Computed values

formula & space group & case & functional & remark & result \\
\hline
Mn$_{3}$Al$_{2}$Si & Cmmm & - & HSEsol & - & magnetic moment per atom 1.5 μB per atom \\
Sc$_{4}$TeSe$_{5}$ & C2 & +3.6% uniaxial strain parallel to [100] & PBEsol & - & theoretical minimum direct band gap 0.794 eV \\
AgCu & R$\bar{3}$m & -0.75% uniaxial strain parallel to [0001] & LDA & - & density of states N(E) averaged over approximately E$_{F}$ ± 0.2 eV 0.290 states/eV per atom; mean carrier speed at the Fermi energy 12.08 10⁵ m/s \\
Ni$_{3}$Ga & I4/mmm & - & PBEsol & doubtful: the average over energy may be far from the value at the Fermi level itself, and can even change the other way & density of states N(E) averaged over approximately E$_{F}$ ± 0.2 eV 1.302 states/eV per atom \\
CoNiInSb & Pmma & -1.5% biaxial strain in the (100) plane & MACE-MPA-0 (machine-learned potential) & - & elastic strain energy 3.569 meV/atom; mean biaxial stress (tension positive) -2.168 GPa \\
ZnCd$_{3}$Te$_{4}$ & Pm$\bar{3}$m & - & PET-OMat-S (machine-learned potential) & - & G$_{VRH}$ 21.86 GPa; Young's modulus (Voigt–Reuss–Hill average) 56.54 GPa; elastic stiffness c11 84.70 GPa; elastic stiffness c12 25.99 GPa; elastic stiffness c44 17.92 GPa; Poisson's ratio (Hill) 0.293 \\
monoclinic benzene (C$_{6}$H$_{6}$) & - & P = 1 GPa & DSH & - & theoretical band-gap energy 6.8 eV \\
AgCu$_{2}$Al$_{4}$ & R$\bar{3}$m & - & HISS & - & volume per atom 17 Å³/atom \\
Ag$_{2}$MgGeS$_{2}$Se$_{2}$ & Fmm2 & - & SevenNet-0 (machine-learned potential) & - & volume per atom 25 Å³/atom \\
NbMo3Se7Te & P3m1 & +2% biaxial strain in the (0001) plane, other dimensions held & HSE06+D3(BJ) & doubtful: the average over energy may be far from the value at the Fermi level itself, and can even change the other way & density of states N(E) averaged over approximately E$_{F}$ ± 0.4 eV 0.187 states/eV per atom \\
Cu$_{2}$Ag$_{6}$In & Immm & - & SevenNet-l3i5 (machine-learned potential) & - & bulk modulus K 91 GPa \\
Ag$_{4}$Al$_{3}$ & I4mm & - & mBEEF & - & theoretical band-gap energy 0.0 eV \\
NiCo$_{4}$Ge$_{2}$ & R$\bar{3}$m & -1.5% (0001) biaxial strain & PBEsol & - & density of states N(E) averaged over approximately E$_{F}$ ± 0.2 eV 1.017 states/eV per atom; spin polarization around the Fermi energy -27.85 %; largest local spin magnetic moment μ$_{spin}$ 0.570 μB; elastic strain energy 7.472 meV/atom; mean biaxial stress (tension positive) -6.942 GPa \\
MgZn$_{5}$Se$_{2}$Te$_{4}$ & P3m1 & -1.2% (0001) biaxial strain & r2SCAN & - & volume per atom 27 Å³/atom \\
CS$_{14}$ & R$\bar{3}$m & P = 8 GPa & GW (G0W0 from PBE) & - & theoretical band-gap energy 3.1 eV \\
ZrSnPtS$_{6}$ & P3m1 & +1% (0001) biaxial strain & HSE06+D3 & - & electron effective mass 0.62 mₑ \\
TaIr & Pm-3m & - & PBEsol & - & heat of formation -0.2 eV per atom \\
BaPbHf$_{2}$O$_{6}$ & Fm$\bar{3}$m & - & HSE06 & - & theoretical band-gap energy 4.4 eV \\
RbCaSbBr6 & P-31m & - & HSE06 & - & theoretical band-gap energy 1.8 eV \\
Hf$_{4}$Cr$_{2}$IrRh & P4/mmm & - & SevenNet-l3i5 (machine-learned potential) & - & bulk modulus K 162 GPa \\
Li$_{3}$AcAs$_{2}$ & P$\bar{3}$m1 & - & WC & - & theoretical band-gap energy 0.6 eV \\
LaNi2B2C & I4/mmm & - & PET-OMat-S (machine-learned potential) & - & volume per atom 12 Å³/atom \\
CaHgPH & P6$_{3}$mc & - & MACE-MPA-0 (machine-learned potential) & without LO-TO splitting & top zone-centre optical mode 1404 cm-1 \\
MnReB8 & P2/m & - & PBEsol & - & heat of formation -0.2 eV per atom \\